Simulation summary

The reaction H* + H* → H2(g) (recombinative desorption) at an adatom and the nearest rest atom (N-H and Ga-H) on GaN (0001) growth surface, 2×2, with N adatoms and H surface coverage (lateral cell area of 1.05 nm²) was studied in r²SCAN+rVV10, where its q_Bader of the reacting Ga atom at the TS equals 1.57 e and its q_Bader of the reacting N atom at the TS equals -1.43 e.